amorphous SiO2 with 4.1 Si-CH3 per nm², O atom (in C11H20O2; bonded to C, and to Si of the surface; accepting an H bond from O) of reacted 2,2,6,6-tetramethyl-3,5-heptanedione (enol) (turned into C12H23O2 (with CH3 from the slab, on Si)), coverage 0.34 per nm² / PBEsol ΔSCF on r²SCAN+rVV10 geometries (remark: its lab check passed, but had no case like this; one small patch, and a learned potential made the glass; other products may be lower) / EB(O 1s) (adsorbate-free surface E_vac = 0, calibrated to one experimental line) 537.21 eV / O 1s chemical shift referenced to the substrate's own O 1s line -0.09 eV
hydroxylated monoclinic HfO2(-111), with 2.3 terminal OH and 2.3 bridging OH per nm², O atom (bonded to C and Si) of intact adsorbed SiPh(OMe)3, coverage 0.76 per nm² / r²SCAN ΔSCF on r²SCAN+rVV10 geometries (remark: its lab check passed, but had no case like this) / EB(O 1s) (adsorbate-free surface E_vac = 0, calibrated to one experimental line) 536.49 eV / O 1s chemical shift referenced to the substrate's own O 1s line 1.29 eV / O 1s initial-state shift vs. the substrate line -0.20 eV / final-state contribution to the O 1s core-level shift relative to the substrate peak 1.49 eV
amorphous Al2O3 surface with OH at an areal density of 7.2 nm⁻², surface O atom (bonded to 3 Al; accepting an H bond from O; 2.9 Å below the adsorbate-free surface's top heavy atom) beside intact adsorbed GaCl3, θ = 0.90 nm⁻² / HSE06 ΔSCF on r²SCAN+rVV10 geometries (remark: its lab check passed, but had no case like this; one small patch, and a learned potential made the glass; the surface is metastable, as it has a lower form; a bond of the surface opens) / EB(O 1s) (adsorbate-free surface E_vac = 0, calibrated to one experimental line) 535.89 eV / O 1s chemical shift referenced to the substrate's own O 1s line -0.10 eV